HfH(NH)F(ads) on HfN(100) with Hf/N termination | rev-vdW-DF2 | intra-adsorbate Hf–N bond length: 1.99 Å | intra-adsorbate N–H bond length: 1.02 Å